Computed values

KNa2AuS2 [Pnnm] by r2SCAN+rVV10 shifted to the HSE06 gap -> long-wavelength refractive index 2.06, high-frequency dielectric constant 4.24, 589 nm refractive index 2.15, long-wavelength refractive-index anisotropy 0.269, birefringence at a wavelength of 589 nm 0.312, Abbe value 16
Mg4Se3S [Pm-3m] by r2SCAN shifted to the HSE06 gap -> long-wavelength refractive index 2.37, high-frequency dielectric constant 5.62, 589 nm refractive index 2.47, Abbe value 19, direct absorption edge (α = 1 μm⁻¹) 3.93 eV, theoretical absorption threshold measured from the band-gap energy 1.13 eV
LaNiBi [F-43m] by r2SCAN shifted to the HSE06 gap with spin–orbit coupling -> long-wavelength refractive index 4.24, high-frequency dielectric constant 18.0, 589 nm refractive index 4.47, direct absorption edge (α = 1 μm⁻¹) 1.25 eV, theoretical absorption threshold measured from the band-gap energy 0.80 eV, direct absorption edge (α = 10 μm⁻¹) 1.42 eV
TlAtO3 [R3m] by r2SCAN shifted to the HSE06 gap with spin–orbit coupling -> long-wavelength refractive index 2.61, high-frequency dielectric constant 6.79, 589 nm refractive index 2.75, long-wavelength refractive-index anisotropy 0.299, birefringence at a wavelength of 589 nm 0.266, direct absorption edge (α = 1 μm⁻¹) 1.38 eV
CsAs3O8 [C2/c] by r2SCAN shifted to the HSE06 gap -> long-wavelength refractive index 1.74, high-frequency dielectric constant 3.03, 589 nm refractive index 1.76, long-wavelength refractive-index anisotropy 0.035, birefringence at a wavelength of 589 nm 0.035, Abbe value 49
Ca2MnTaO6 [P-1] by r2SCAN+U shifted to the HSE06 gap -> long-wavelength refractive index 2.06, high-frequency dielectric constant 4.26, 589 nm refractive index 2.12, long-wavelength refractive-index anisotropy 0.094, birefringence at a wavelength of 589 nm 0.111, Abbe value 27
Ba5SnBi2 [Pnma] by r2SCAN shifted to the HSE06 gap with spin–orbit coupling -> long-wavelength refractive index 3.78, high-frequency dielectric constant 14.3, 589 nm refractive index 3.10, long-wavelength refractive-index anisotropy 0.252, birefringence at a wavelength of 589 nm 0.441, direct absorption edge (α = 1 μm⁻¹) 0.64 eV
CaHg2TeO6 [R-3] by r2SCAN shifted to the HSE06 gap -> long-wavelength refractive index 2.10, high-frequency dielectric constant 4.41, 589 nm refractive index 2.18, long-wavelength refractive-index anisotropy 0.132, birefringence at a wavelength of 589 nm 0.157, direct absorption edge (α = 1 μm⁻¹) 3.14 eV
K3Co2F7 [C2] by r2SCAN+U shifted to the HSE06 gap -> long-wavelength refractive index 1.47, high-frequency dielectric constant 2.17, 589 nm refractive index 1.48, long-wavelength refractive-index anisotropy 0.002, birefringence at a wavelength of 589 nm 0.002, Abbe value 78
CsBe2VF8 [R-3] by r2SCAN+U shifted to the HSE06 gap -> long-wavelength refractive index 1.42, high-frequency dielectric constant 2.01, 589 nm refractive index 1.43, long-wavelength refractive-index anisotropy 0.001, birefringence at a wavelength of 589 nm 0.001, Abbe value 84
Ca2SnSe4 [Pbam] by r2SCAN+rVV10 shifted to the HSE06 gap -> long-wavelength refractive index 2.78, high-frequency dielectric constant 7.74, 589 nm refractive index 3.15, long-wavelength refractive-index anisotropy 0.197, birefringence at a wavelength of 589 nm 0.192, direct absorption edge (α = 1 μm⁻¹) 1.32 eV
CaMnO3 (calcium manganate) [Cmcm] by r2SCAN+U shifted to the HSE06 gap -> long-wavelength refractive index 2.60, high-frequency dielectric constant 6.74, 589 nm refractive index 2.95, long-wavelength refractive-index anisotropy 0.088, birefringence at a wavelength of 589 nm 0.204, direct absorption edge (α = 1 μm⁻¹) 2.47 eV
RbLaHgTe3 [Cmcm] by r2SCAN+rVV10 shifted to the HSE06 gap -> long-wavelength refractive index 2.67, high-frequency dielectric constant 7.12, 589 nm refractive index 3.10, long-wavelength refractive-index anisotropy 0.161, birefringence at a wavelength of 589 nm 0.264, direct absorption edge (α = 1 μm⁻¹) 1.91 eV
KNaBi2Ti4O12 [Amm2] by r2SCAN shifted to the HSE06 gap -> long-wavelength refractive index 2.17, high-frequency dielectric constant 4.69, 589 nm refractive index 2.23, long-wavelength refractive-index anisotropy 0.034, birefringence at a wavelength of 589 nm 0.028, Abbe value 25
Cs3BaPb2F9 [P-3m1] by r2SCAN shifted to the HSE06 gap with spin–orbit coupling -> long-wavelength refractive index 1.62, high-frequency dielectric constant 2.61, 589 nm refractive index 1.64, long-wavelength refractive-index anisotropy 0.002, birefringence at a wavelength of 589 nm 0.002, Abbe value 31
ZnGaAlF6 [P312] by r2SCAN shifted to the HSE06 gap -> long-wavelength refractive index 1.54, high-frequency dielectric constant 2.36, 589 nm refractive index 1.56, long-wavelength refractive-index anisotropy 0.007, birefringence at a wavelength of 589 nm 0.009, Abbe value 35
Rb2LiNd(BO3)2 [Pbcm] by r2SCAN shifted to the HSE06 gap -> long-wavelength refractive index 1.66, high-frequency dielectric constant 2.76, 589 nm refractive index 1.68, long-wavelength refractive-index anisotropy 0.021, birefringence at a wavelength of 589 nm 0.022, Abbe value 58
Fr3Ca2H7 [I4/mmm] by r2SCAN shifted to the HSE06 gap -> long-wavelength refractive index 1.80, high-frequency dielectric constant 3.24, 589 nm refractive index 1.85, long-wavelength refractive-index anisotropy 0.002, birefringence at a wavelength of 589 nm 0.004, Abbe value 19
Y2MnO4(AsO4) [I-4m2] by r2SCAN+U shifted to the HSE06 gap -> long-wavelength refractive index 1.94, high-frequency dielectric constant 3.75, 589 nm refractive index 1.98, long-wavelength refractive-index anisotropy 0.155, birefringence at a wavelength of 589 nm 0.172, Abbe value 25
HgCdCl2 [R-3m] by r2SCAN+rVV10 shifted to the HSE06 gap -> long-wavelength refractive index 2.11, high-frequency dielectric constant 4.46, 589 nm refractive index 2.24, long-wavelength refractive-index anisotropy 0.138, birefringence at a wavelength of 589 nm 0.203, direct absorption edge (α = 1 μm⁻¹) 3.26 eV
Ag5BiS4 [Pmmn] by r2SCAN shifted to the HSE06 gap -> long-wavelength refractive index 3.00, high-frequency dielectric constant 9.01, 589 nm refractive index 3.47, long-wavelength refractive-index anisotropy 0.244, birefringence at a wavelength of 589 nm 0.478, direct absorption edge (α = 1 μm⁻¹) 1.34 eV
Mn3SnBr8 [R-3m] by r2SCAN+U+rVV10 shifted to the HSE06 gap -> long-wavelength refractive index 2.06, high-frequency dielectric constant 4.23, 589 nm refractive index 2.13, long-wavelength refractive-index anisotropy 0.081, birefringence at a wavelength of 589 nm 0.095, Abbe value 19
Rb6BaI8 [Fm-3m] by r2SCAN+rVV10 shifted to the HSE06 gap -> long-wavelength refractive index 1.70, high-frequency dielectric constant 2.89, 589 nm refractive index 1.74, Abbe value 26, direct absorption edge (α = 1 μm⁻¹) 5.07 eV, theoretical absorption threshold measured from the band-gap energy 0.01 eV
C11H12OS2 [P-1] by r2SCAN+rVV10 shifted to the HSE06 gap -> long-wavelength refractive index 1.97, high-frequency dielectric constant 3.87, 589 nm refractive index 2.15, long-wavelength refractive-index anisotropy 0.719, birefringence at a wavelength of 589 nm 1.050, direct absorption edge (α = 1 μm⁻¹) 2.96 eV